Relaxed structures from a DFT study of interstitial W at the Frank partial of vacancy type in Si (Fd-3m)

They can include metastable forms and reference structures, such as a clean host or a free molecule. Learned potentials proposed many of the starting structures, and made any amorphous part.

The defect in the dipole's cell (Si616W, charge -2), relaxed in r2SCAN:
617
Lattice="21.269 -20.057 -2.2998 19.0102 20.057 1.6686 0 0 15.3992" pbc="T T T"
Si 34.016 -6.086 -0.568
Si 34.03 -3.697 -0.585
Si 36.252 -2.799 -0.595
Si 31.841 -7.095 -0.532
Si 29.492 -3.467 -0.514
Si 22.994 -11.059 -0.355
Si 29.696 -10.625 -0.438
Si 25.218 -10.208 -0.387
Si 25.247 -7.863 -0.391
Si 20.739 -7.291 -0.354
Si 27.422 -6.911 -0.428
Si 20.746 -4.982 -0.357
Si 27.411 -4.576 -0.413
Si 22.95 -4.207 -0.368
Si 18.626 -1.138 -0.382
Si 18.403 -17.287 -0.305
Si 20.676 -16.536 -0.322
Si 20.707 -14.187 -0.322
Si 22.962 -13.406 -0.347
Si 16.149 -13.314 -0.281
Si 16.185 -10.95 -0.278
Si 18.467 -10.335 -0.316
Si 18.498 -8.015 -0.329
Si 14.017 -6.864 -0.281
Si 14.039 -4.534 -0.323
Si 16.347 -4.163 -0.343
Si 22.864 -1.919 -0.327
Si 25.009 -1.134 -0.277
Si 11.746 -9.683 -0.17
Si 24.809 1.124 -0.215
Si 11.725 -7.301 -0.146
Si 7.34 -6.034 -0.065
Si 7.377 -3.623 -0.028
Si 9.65 -2.88 -0.036
Si 0.546 0.386 0.042
Si 2.796 -0.381 0.06
Si 7.3 0.436 0.143
Si 9.537 -0.351 0.252
Si 30.856 -0.159 1.144
Si 13.192 -1.367 1.273
Si 33.112 -0.537 1.288
Si 39.678 -0.383 1.33
Si 37.431 0.383 1.317
Si 30.452 3.067 1.282
Si 30.72 -6.402 1.422
Si 30.739 -4.006 1.398
Si 32.925 -2.943 1.353
Si 15.472 -1.141 1.424
Si 32.781 3.655 1.381
Si 32.885 6.078 1.435
Si 26.345 -13.277 1.549
Si 26.374 -10.906 1.534
Si 28.558 -9.918 1.497
Si 28.597 -7.54 1.491
Si 24.124 -7.135 1.542
Si 26.336 -3.829 1.528
Si 19.662 -1.917 1.542
Si 15.44 1.123 1.523
Si 21.83 -17.294 1.6
Si 24.09 -16.499 1.587
Si 17.285 -14.128 1.634
Si 24.113 -14.139 1.575
Si 19.565 -13.428 1.607
Si 19.605 -11.086 1.604
Si 21.86 -10.318 1.574
Si 21.896 -7.982 1.568
Si 15.105 -7.739 1.637
Si 17.396 -7.235 1.598
Si 17.427 -4.937 1.581
Si 24.146 -4.797 1.551
Si 19.649 -4.222 1.569
Si 12.963 -3.649 1.601
Si 26.336 -1.486 1.602
Si 21.815 -1.147 1.581
Si 21.743 1.155 1.639
Si 17.549 1.942 1.588
Si 23.944 4.2 1.632
Si 26.235 4.612 1.629
Si 26.239 6.947 1.613
Si 28.507 7.485 1.572
Si 21.771 8.044 1.65
Si 28.488 9.837 1.571
Si 24.061 10.998 1.624
Si 24.075 13.357 1.638
Si 12.823 -10.628 1.733
Si 15.097 -10.083 1.655
Si 28.113 0.201 1.739
Si 23.893 1.922 1.725
Si 17.355 4.22 1.673
Si 12.764 4.404 1.741
Si 19.553 5.003 1.656
Si 19.535 7.31 1.672
Si 14.978 7.791 1.716
Si 15.007 10.149 1.725
Si 21.783 10.364 1.655
Si 17.232 11.035 1.693
Si 17.259 13.388 1.699
Si 19.514 14.185 1.675
Si 19.541 16.536 1.687
Si 21.814 17.293 1.676
Si 10.647 -6.351 1.805
Si 10.656 -3.937 1.848
Si 12.788 6.779 1.759
Si 10.548 10.565 1.781
Si 8.393 -6.956 1.855
Si 3.956 -3.544 1.926
Si 6.229 -2.796 1.915
Si 10.681 3.131 1.94
Si 6.208 3.649 1.946
Si 6.218 6.039 1.92
Si 8.399 7.032 1.886
Si 6.178 -0.386 2.044
Si 3.937 0.404 1.997
Si 3.969 2.795 1.96
Si 10.56 0.669 2.234
Si 29.797 -0.872 3.091
Si 12.608 -0.125 3.14
Si 34.111 0.394 3.224
Si 31.857 -7.119 3.338
Si 34.027 -6.096 3.299
Si 34.043 -3.708 3.281
Si 29.59 -3.274 3.323
Si 36.264 -2.803 3.263
Si 36.33 -0.404 3.254
Si 33.966 2.814 3.287
Si 36.245 3.561 3.285
Si 29.605 4.041 3.332
Si 29.697 -10.629 3.418
Si 27.458 -6.838 3.422
Si 27.493 -4.472 3.437
Si 16.48 -1.901 3.365
Si 14.224 1.576 3.439
Si 29.598 6.444 3.429
Si 31.847 7.041 3.376
Si 18.393 -17.283 3.539
Si 20.671 -16.532 3.526
Si 20.709 -14.182 3.528
Si 22.967 -13.396 3.503
Si 23.004 -11.045 3.495
Si 18.464 -10.341 3.534
Si 25.233 -10.181 3.463
Si 18.493 -8.021 3.52
Si 25.272 -7.826 3.461
Si 20.734 -7.295 3.495
Si 20.74 -4.985 3.492
Si 14.036 -4.542 3.526
Si 16.344 -4.168 3.504
Si 22.944 -4.209 3.475
Si 22.871 -1.919 3.49
Si 18.628 -1.141 3.454
Si 25.011 -1.117 3.497
Si 18.569 1.158 3.508
Si 27.319 3.689 3.536
Si 25.154 7.799 3.542
Si 25.152 10.142 3.542
Si 27.418 10.728 3.507
Si 16.156 -13.325 3.571
Si 16.181 -10.96 3.573
Si 14.012 -6.874 3.567
Si 24.974 1.147 3.618
Si 27.28 1.359 3.649
Si 20.713 1.931 3.552
Si 13.967 3.857 3.639
Si 20.652 4.239 3.572
Si 16.156 4.81 3.608
Si 22.866 4.964 3.561
Si 16.147 7.136 3.632
Si 22.873 7.265 3.57
Si 18.37 7.991 3.603
Si 18.385 10.324 3.612
Si 20.637 11.102 3.585
Si 20.661 13.441 3.595
Si 16.112 14.128 3.629
Si 22.937 14.152 3.57
Si 16.132 16.493 3.628
Si 18.389 17.296 3.617
Si 11.745 -9.702 3.676
Si 11.72 -7.315 3.702
Si 11.652 7.469 3.698
Si 11.688 9.854 3.7
Si 13.866 10.863 3.658
Si 13.89 13.237 3.656
Si 7.338 -6.028 3.791
Si 7.375 -3.619 3.826
Si 9.65 -2.879 3.815
Si 9.543 6.304 3.81
Si 2.797 -0.38 3.912
Si 0.548 0.387 3.896
Si 7.347 2.869 3.875
Si 9.534 3.878 3.859
Si 7.297 0.437 3.995
Si 9.536 -0.35 4.103
Si 30.761 0.315 4.988
Si 13.197 -1.371 5.12
Si 32.987 -0.452 5.112
Si 30.743 -3.964 5.237
Si 32.906 -2.898 5.194
Si 39.691 -0.383 5.193
Si 37.449 0.387 5.186
Si 30.583 2.905 5.228
Si 32.853 3.645 5.248
Si 28.56 -9.905 5.347
Si 28.601 -7.519 5.34
Si 30.722 -6.379 5.264
Si 15.478 -1.142 5.271
Si 32.891 6.072 5.284
Si 24.085 -16.496 5.438
Si 24.113 -14.135 5.426
Si 26.345 -13.271 5.399
Si 26.377 -10.896 5.385
Si 21.857 -10.323 5.424
Si 21.888 -7.989 5.417
Si 17.39 -7.241 5.447
Si 24.115 -7.144 5.391
Si 17.421 -4.942 5.43
Si 24.125 -4.814 5.397
Si 19.643 -4.226 5.417
Si 26.315 -3.869 5.376
Si 12.962 -3.652 5.449
Si 19.661 -1.92 5.378
Si 21.815 -1.154 5.408
Si 15.438 1.121 5.363
Si 17.545 1.94 5.423
Si 26.253 6.915 5.448
Si 28.538 7.382 5.373
Si 28.503 9.767 5.398
Si 21.821 -17.292 5.453
Si 17.285 -14.132 5.491
Si 19.564 -13.43 5.459
Si 19.601 -11.09 5.454
Si 15.092 -10.094 5.506
Si 15.099 -7.748 5.486
Si 26.117 -1.566 5.489
Si 21.759 1.147 5.465
Si 23.916 1.9 5.52
Si 17.356 4.218 5.518
Si 23.95 4.18 5.477
Si 26.246 4.577 5.456
Si 19.553 5.002 5.5
Si 19.533 7.309 5.52
Si 21.769 8.043 5.496
Si 21.781 10.363 5.503
Si 17.231 11.036 5.544
Si 24.058 11 5.47
Si 17.259 13.389 5.549
Si 24.074 13.359 5.487
Si 19.513 14.187 5.526
Si 19.54 16.537 5.539
Si 21.813 17.296 5.526
Si 12.817 -10.643 5.583
Si 12.765 4.403 5.591
Si 12.788 6.778 5.61
Si 14.978 7.79 5.567
Si 15.007 10.149 5.577
Si 10.557 10.548 5.645
Si 8.4 -6.98 5.693
Si 10.647 -6.358 5.651
Si 10.656 -3.941 5.696
Si 27.745 0.141 5.725
Si 8.401 7.03 5.74
Si 3.954 -3.541 5.776
Si 6.226 -2.788 5.764
Si 3.967 2.796 5.813
Si 10.682 3.131 5.789
Si 6.207 3.649 5.799
Si 6.218 6.039 5.772
Si 6.175 -0.382 5.896
Si 3.934 0.406 5.851
Si 10.564 0.669 6.083
Si 29.705 -0.683 6.851
Si 12.614 -0.126 6.987
Si 34.023 -6.07 7.141
Si 34.027 -3.671 7.13
Si 29.585 -3.164 7.126
Si 36.258 -2.799 7.113
Si 36.294 -0.401 7.097
Si 34.057 0.389 7.071
Si 36.257 3.558 7.147
Si 31.855 -7.099 7.183
Si 16.488 -1.901 7.213
Si 33.984 2.809 7.17
Si 29.608 3.966 7.233
Si 31.844 7.022 7.228
Si 23.006 -11.041 7.345
Si 29.698 -10.622 7.266
Si 25.236 -10.172 7.314
Si 25.276 -7.812 7.309
Si 20.725 -7.304 7.345
Si 27.468 -6.813 7.273
Si 20.728 -4.996 7.342
Si 27.502 -4.435 7.282
Si 22.928 -4.221 7.328
Si 18.64 -1.143 7.301
Si 18.56 1.156 7.341
Si 14.232 1.574 7.287
Si 29.601 6.395 7.272
Si 27.43 10.689 7.336
Si 18.382 -17.284 7.408
Si 20.665 -16.533 7.384
Si 20.707 -14.182 7.381
Si 22.966 -13.394 7.354
Si 16.15 -13.33 7.426
Si 16.175 -10.965 7.425
Si 18.458 -10.347 7.384
Si 18.485 -8.027 7.37
Si 14.011 -6.876 7.416
Si 14.035 -4.543 7.375
Si 16.343 -4.168 7.353
Si 22.774 -1.938 7.362
Si 24.883 -1.124 7.404
Si 20.701 1.929 7.372
Si 27.3 3.685 7.386
Si 20.65 4.236 7.415
Si 22.865 4.959 7.402
Si 22.876 7.26 7.409
Si 25.159 7.795 7.37
Si 25.154 10.137 7.38
Si 20.635 11.102 7.433
Si 20.66 13.441 7.445
Si 22.935 14.155 7.418
Si 11.744 -9.705 7.525
Si 24.845 1.143 7.495
Si 13.97 3.854 7.487
Si 16.158 4.806 7.456
Si 16.147 7.133 7.481
Si 18.369 7.99 7.451
Si 18.384 10.323 7.462
Si 13.87 10.858 7.516
Si 13.898 13.232 7.518
Si 16.117 14.126 7.484
Si 16.136 16.491 7.485
Si 18.392 17.296 7.472
Si 11.719 -7.317 7.55
Si 7.339 -6.027 7.624
Si 27.124 1.379 7.597
Si 11.656 7.462 7.554
Si 11.694 9.844 7.56
Si 7.376 -3.618 7.667
Si 9.651 -2.88 7.662
Si 7.349 2.868 7.726
Si 9.536 3.875 7.71
Si 9.545 6.301 7.662
Si 2.796 -0.38 7.77
Si 0.546 0.388 7.759
Si 7.302 0.437 7.844
Si 9.54 -0.351 7.951
Si 30.675 0.328 8.889
Si 13.204 -1.369 8.969
Si 32.924 -0.439 8.971
Si 39.661 -0.382 9.044
Si 37.402 0.385 9.045
Si 30.709 -6.346 9.096
Si 30.712 -3.913 9.067
Si 32.888 -2.884 9.055
Si 15.486 -1.141 9.119
Si 32.837 3.639 9.12
Si 32.884 6.066 9.143
Si 26.346 -13.268 9.248
Si 26.377 -10.893 9.234
Si 28.56 -9.901 9.194
Si 28.6 -7.512 9.187
Si 24.112 -7.145 9.239
Si 24.12 -4.815 9.245
Si 26.308 -3.865 9.224
Si 19.64 -1.923 9.249
Si 15.447 1.123 9.212
Si 30.565 2.893 9.167
Si 28.541 7.356 9.225
Si 28.506 9.751 9.242
Si 21.828 -17.292 9.3
Si 24.09 -16.496 9.285
Si 17.275 -14.134 9.348
Si 24.115 -14.134 9.275
Si 19.557 -13.433 9.311
Si 19.599 -11.092 9.304
Si 21.855 -10.324 9.273
Si 21.885 -7.99 9.266
Si 15.098 -7.747 9.336
Si 17.388 -7.241 9.297
Si 17.418 -4.943 9.28
Si 19.638 -4.229 9.269
Si 12.965 -3.649 9.298
Si 26.072 -1.568 9.344
Si 21.786 -1.153 9.297
Si 21.674 1.148 9.315
Si 17.558 1.939 9.271
Si 23.935 4.191 9.328
Si 26.23 4.612 9.291
Si 19.552 5 9.346
Si 26.242 6.939 9.287
Si 21.77 8.04 9.338
Si 21.782 10.361 9.348
Si 24.058 11.002 9.309
Si 24.074 13.36 9.329
Si 12.815 -10.639 9.434
Si 15.09 -10.092 9.357
Si 23.803 1.918 9.377
Si 17.356 4.215 9.366
Si 12.769 4.396 9.441
Si 19.535 7.307 9.365
Si 14.981 7.785 9.419
Si 15.012 10.143 9.431
Si 17.234 11.034 9.396
Si 17.261 13.388 9.404
Si 19.514 14.186 9.378
Si 19.54 16.537 9.393
Si 21.813 17.295 9.379
Si 8.396 -6.959 9.528
Si 10.648 -6.352 9.498
Si 10.658 -3.937 9.544
Si 12.794 6.77 9.462
Si 10.556 10.56 9.491
Si 3.958 -3.546 9.625
Si 6.23 -2.795 9.612
Si 27.677 0.147 9.584
Si 10.684 3.128 9.639
Si 6.209 3.651 9.647
Si 6.219 6.043 9.621
Si 8.402 7.034 9.588
Si 6.182 -0.386 9.744
Si 3.943 0.406 9.7
Si 3.969 2.797 9.66
Si 10.568 0.666 9.933
Si 29.607 -0.724 10.751
Si 12.619 -0.125 10.836
Si 31.845 -7.097 11.013
Si 34.013 -6.072 10.986
Si 34.008 -3.675 10.99
Si 29.551 -3.185 10.984
Si 36.239 -2.797 10.965
Si 36.232 -0.398 10.958
Si 33.965 0.385 10.965
Si 36.225 3.555 11.013
Si 29.697 -10.626 11.11
Si 27.459 -6.827 11.122
Si 27.491 -4.456 11.127
Si 16.482 -1.898 11.071
Si 14.241 1.573 11.138
Si 33.936 2.81 11.058
Si 29.598 6.39 11.143
Si 31.838 7.026 11.085
Si 18.394 -17.286 11.248
Si 20.672 -16.532 11.227
Si 20.709 -14.182 11.229
Si 22.967 -13.395 11.203
Si 23.004 -11.043 11.194
Si 18.463 -10.339 11.234
Si 25.233 -10.176 11.163
Si 18.491 -8.02 11.22
Si 25.272 -7.819 11.157
Si 20.729 -7.299 11.196
Si 20.731 -4.992 11.192
Si 14.038 -4.535 11.225
Si 16.346 -4.164 11.206
Si 22.93 -4.218 11.181
Si 22.8 -1.934 11.233
Si 18.629 -1.139 11.169
Si 18.549 1.16 11.208
Si 20.686 1.935 11.249
Si 27.279 3.759 11.217
Si 29.601 3.954 11.195
Si 25.146 7.818 11.21
Si 25.149 10.155 11.223
Si 27.42 10.723 11.159
Si 16.148 -13.314 11.281
Si 16.182 -10.952 11.276
Si 14.016 -6.866 11.266
Si 24.916 -1.118 11.299
Si 24.759 1.148 11.315
Si 26.998 1.486 11.345
Si 13.973 3.852 11.339
Si 20.644 4.242 11.267
Si 16.161 4.803 11.307
Si 22.857 4.967 11.255
Si 16.152 7.129 11.332
Si 22.869 7.268 11.26
Si 18.374 7.987 11.3
Si 18.389 10.32 11.312
Si 20.64 11.098 11.282
Si 20.664 13.438 11.294
Si 16.113 14.129 11.333
Si 22.94 14.149 11.267
Si 16.126 16.495 11.34
Si 18.384 17.297 11.322
Si 11.746 -9.686 11.373
Si 11.724 -7.303 11.4
Si 11.657 7.462 11.399
Si 11.694 9.845 11.403
Si 13.868 10.864 11.359
Si 13.891 13.242 11.361
Si 7.341 -6.034 11.478
Si 7.378 -3.623 11.519
Si 9.652 -2.88 11.513
Si 9.546 6.3 11.509
Si 2.799 -0.382 11.61
Si 0.549 0.388 11.595
Si 7.349 2.867 11.573
Si 9.536 3.875 11.557
Si 7.303 0.435 11.693
Si 9.541 -0.352 11.801
Si 13.196 -1.367 12.822
Si 30.705 -6.373 12.935
Si 30.7 -3.958 12.92
Si 32.867 -2.894 12.918
Si 32.804 -0.466 12.867
Si 39.675 -0.384 12.876
Si 30.436 0.072 12.903
Si 37.425 0.384 12.866
Si 28.558 -9.915 13.039
Si 28.595 -7.535 13.033
Si 15.476 -1.142 12.975
Si 32.802 3.67 13.018
Si 32.883 6.086 13.004
Si 28.508 7.469 13.026
Si 21.829 -17.294 13.147
Si 24.09 -16.499 13.134
Si 24.113 -14.139 13.123
Si 26.344 -13.276 13.096
Si 26.374 -10.904 13.082
Si 21.859 -10.319 13.123
Si 21.894 -7.982 13.115
Si 17.4 -7.228 13.148
Si 24.122 -7.133 13.089
Si 17.429 -4.932 13.132
Si 24.14 -4.795 13.094
Si 19.649 -4.22 13.122
Si 26.332 -3.83 13.07
Si 12.964 -3.649 13.149
Si 19.654 -1.915 13.106
Si 15.444 1.122 13.072
Si 17.552 1.941 13.138
Si 26.21 4.671 13.124
Si 26.227 6.989 13.131
Si 28.492 9.826 13.064
Si 17.285 -14.13 13.191
Si 19.563 -13.429 13.158
Si 19.604 -11.087 13.153
Si 15.107 -10.063 13.207
Si 15.11 -7.724 13.187
Si 26.237 -1.497 13.189
Si 21.803 -1.144 13.158
Si 27.793 0.326 13.18
Si 21.693 1.158 13.185
Si 23.829 1.928 13.25
Si 17.356 4.217 13.221
Si 23.93 4.205 13.183
Si 19.553 5.002 13.203
Si 19.536 7.309 13.22
Si 21.771 8.044 13.194
Si 21.784 10.363 13.201
Si 17.235 11.033 13.243
Si 24.062 10.997 13.167
Si 24.076 13.356 13.184
Si 19.515 14.184 13.225
Si 19.542 16.535 13.238
Si 21.815 17.293 13.226
Si 12.835 -10.599 13.285
Si 30.498 3.068 13.272
Si 12.768 4.399 13.29
Si 12.792 6.774 13.31
Si 14.981 7.787 13.265
Si 15.01 10.146 13.275
Si 10.551 10.562 13.327
Si 17.261 13.387 13.25
Si 8.397 -6.966 13.39
Si 10.648 -6.352 13.351
Si 10.657 -3.937 13.396
Si 8.401 7.031 13.434
Si 3.958 -3.546 13.474
Si 6.23 -2.796 13.462
Si 3.94 0.404 13.546
Si 3.97 2.795 13.508
Si 10.683 3.13 13.489
Si 6.209 3.649 13.495
Si 6.219 6.04 13.468
Si 6.18 -0.387 13.592
Si 10.563 0.668 13.783
Si 29.887 -1.202 14.738
Si 12.612 -0.124 14.689
Si 34.045 0.379 14.741
Si 36.287 -0.402 14.776
Si 16.479 -1.897 14.922
Si 33.983 2.805 14.884
Si 36.253 3.556 14.852
Si 31.845 7.082 14.936
W 29.396 1.254 15.03
Si 14.231 1.575 14.992
Si 26.999 1.591 14.991
Si 27.292 3.875 15.046
Si 29.571 4.395 14.978
Si 29.543 6.703 14.99
Si 27.422 10.714 15.031
Si 18.561 1.161 15.068
Si 20.702 1.937 15.117
Si 20.647 4.243 15.124
Si 22.858 4.972 15.113
Si 22.871 7.271 15.117
Si 25.152 7.807 15.087
Si 25.151 10.147 15.088
Si 20.639 11.1 15.134
Si 20.663 13.439 15.144
Si 22.939 14.149 15.119
Si 13.97 3.855 15.19
Si 16.158 4.808 15.158
Si 16.149 7.134 15.182
Si 11.653 7.469 15.246
Si 18.373 7.989 15.152
Si 11.688 9.854 15.248
Si 18.387 10.322 15.162
Si 13.866 10.863 15.204
Si 13.889 13.237 15.202
Si 16.112 14.127 15.178
Si 16.129 16.493 15.179
Si 18.387 17.295 15.165
Si 7.348 2.868 15.423
Si 9.535 3.877 15.407
Si 9.543 6.303 15.358
